First-principles data

Ti2TaGeC2 in P63/mmc / r²SCAN / formation energy per atom -0.89 eV/atom
LiF(100)/SrO(100) / r²SCAN+rVV10 / work per unit area to separate the interface into two free surfaces 0.449 J/m2 / smallest cross-interface atomic separation 1.98 Å / interface dipole barrier 0.879 eV
La2O2S(0001) on MnPS3(001) / r²SCAN+rVV10 with HSE06 band edges / valence-band edge of La2O2S above that of MnPS3 1.01 eV / conduction-band edge of La2O2S above that of MnPS3 2.11 eV
P-4m2 CdZnTe2(001) [zincblende (100)] on F-43m ZnTe(100), fit 2 / r²SCAN+rVV10 with HSE06 band edges / valence-band edge of CdZnTe2 above that of ZnTe -0.00491 eV / conduction-band edge of CdZnTe2 above that of ZnTe -0.510 eV
CaMg2N2(10-11) on YN(100) / r²SCAN+rVV10 with HSE06 band edges / valence-band edge of CaMg2N2 above that of YN -0.337 eV / conduction-band edge of CaMg2N2 above that of YN 1.90 eV
CaSe(100) contacted by BaAg5(0001) / r²SCAN+rVV10 with HSE06 band edges (remark: this method failed a lab check: a barrier's change between two metals on one substrate) / electron barrier height 0.730 eV / hole barrier height 2.12 eV
Zr6CoGe2 in P-62m / r²SCAN / magnetization M 0.10 μB/atom
Pt(111)/BaF2(111) / r²SCAN+rVV10 (remark: this method failed a lab check: work of separation) / work per unit area to separate the interface into two free surfaces 0.607 J/m2
P63/m PrBr3(10-10) on Pc Ag2ZnSiS4(010) / r²SCAN+rVV10 with HSE06 band edges (remark: 4f levels left out) / valence-band edge of PrBr3 above that of Ag2ZnSiS4 -1.02 eV / conduction-band edge of PrBr3 above that of Ag2ZnSiS4 0.305 eV
Hg7CdGa16O32 in P-43m / HSE / computed band-gap energy (incl. SOC) 2.28 eV
Rh(110)/TiRu(110) / r²SCAN+rVV10 / work per unit area to separate the interface into two free surfaces 5.05 J/m2 / smallest cross-interface atomic separation 2.39 Å / work function of Rh minus that of TiRu -0.0236 eV
(111) BeZnGa4SnGeP8 surface in P-421m / r²SCAN (remark: may be polar) / surface formation energy 1.07 J/m2
BeTe(110) on Ga2Se3(010) / r²SCAN+rVV10 with HSE06 band edges / valence-band edge of BeTe above that of Ga2Se3 1.03 eV / conduction-band edge of BeTe above that of Ga2Se3 1.36 eV
rhombohedral Al2O3(0001) on SnO2(100) / r²SCAN+rVV10 with HSE06 band edges / valence-band edge of Al2O3 above that of SnO2 1.66 eV / conduction-band edge of Al2O3 above that of SnO2 7.00 eV
In3ClF2 in P21/m / HSE / assured valence-band density of states effective mass at the HSE06 level 0.48 m₀
Fm-3m Au(100) on I4/mmm Mn2Au(001) / r²SCAN+rVV10 / work per unit area to separate the interface into two free surfaces 3.56 J/m2 / smallest cross-interface atomic separation 2.65 Å / work function of Au minus that of Mn2Au 1.21 eV